First-principles data

r2SCAN's bands with HSE06+D3's correction to the gap (with spin-orbit coupling) run on hexagonal zinc sulfide (ZnS) [P6222], temperature: 600, doping: 20 finished: calculated band gap with spin-orbit coupling, negative for an overlap = 2.89 eV